First-principles data

YCuZnIn (F-43m) was studied in r2SCAN, where its electrons per atom (filled shells, In 5s) equals 1.2, its band centre from the Fermi level (filled shells, In 5s) equals -6.68 eV, its electrons per atom (filled shells, In 5p) equals 2.9 and its band centre from the Fermi level (filled shells, In 5p) equals -3.14 eV.
Within r2SCAN, Mg2Pt2ZnSi (Ibam) is found to have an electrons per atom (filled shells, Pt 5d) of 9.3, a band centre from the Fermi level (filled shells, Pt 5d) of -3.97 eV, an electrons per atom (filled shells, Zn 3d) of 10, a band centre from the Fermi level (filled shells, Zn 3d) of -7.67 eV, an electrons per atom (filled shells, Si 3p) of 3.0 and a band centre from the Fermi level (filled shells, Si 3p) of -5.12 eV.
NpEu3O7 (P-1, No. 2) was studied in r2SCAN, where its electrons per atom (filled shells, Eu 5d) equals 1.0, its band centre from the Fermi level (filled shells, Eu 5d) equals -4.02 eV, its electrons per atom (filled shells, Eu 4f) equals 6.4, its band centre from the Fermi level (filled shells, Eu 4f) equals -0.94 eV, its electrons per atom (filled shells, Np 6d) equals 1.6 and its band centre from the Fermi level (filled shells, Np 6d) equals -5.38 eV.
Within r2SCAN, NaCsH2 (P4/nmm, No. 129) is found to have an electrons per atom (filled shells, Cs 5p) of 6.0, a band centre from the valence band top (filled shells, Cs 5p) of -8.39 eV, an electrons per atom (filled shells, H 1s) of 1.6 and a band centre from the valence band top (filled shells, H 1s) of -0.92 eV.